Simulation summary

r2SCAN meta-GGA predicts that LaYRh₂ (Amm2, No. 38) has an absorptive part of the interband relative permittivity at 0.5 eV of 50, an absorptive part of the interband relative permittivity at 0.75 eV of 44, an absorptive part of the interband relative permittivity at 1 eV of 44, an absorptive part of the interband relative permittivity at 1.25 eV of 36, an absorptive part of the interband relative permittivity at 1.5 eV of 32 and an absorptive part of the interband relative permittivity at 2 eV of 27.

r2SCAN+rVV10 predicts that ZnN₂F₂ (P3̄m1, No. 164) has a me* (∥ ab) of 0.59 m_e and an effective mass of electrons along the crystallographic c axis of 2.8 m_e.

r2SCAN shifted to the HSE06 gap+SOC gives CsTl (Fddd, No. 70) a RI at 589 nm (along a) of 2.83, a refractive index for 589 nm light polarised parallel to the b-axis of 2.67 and a RI at 589 nm (along c) of 2.30.

r2SCAN+rVV10 gives C14H28N2O8 (P-1) an elastic constant C24 of -1.5 GPa, an elastic constant C25 of -0.7 GPa, an elastic constant C26 of 4.7 GPa, an elastic constant C34 of -3.5 GPa, an elastic constant C35 of -4.9 GPa and an elastic constant C36 of 4.3 GPa.